[ωB97X-D3(BJ)] the gas-phase protolysis SiHCl2I + HI → SiCl2I2 + H2: Si-H distance (reacting bond in the first reactant) = 1.47 Å, Si-H Mayer bond order (reacting bond in the first reactant) = 0.94, Hirshfeld charge on the Si in the first reactant = 0.30 e, H-I distance (reacting bond in the second reactant) = 1.61 Å, H-I Mayer bond order (reacting bond in the second reactant) = 0.99
[harmonic transition-state theory on rev-vdW-DF2] CHCCHCHCHO* + O* → CHCCHCHCO* + OH* step on the (111) surface of Pt (remark: this method missed its lab check on barriers): log10 of the forward rate constant in s⁻¹ (200 °C, per site at unit coverages) = 0.5, log10 of the forward rate constant in s⁻¹ (300 °C, per site at unit coverages) = 2.8, log10 of the forward rate constant in s⁻¹ (400 °C, per site at unit coverages) = 4.5, log10 of the backward rate constant in s⁻¹ (300 °C, per site at unit coverages) = -3.4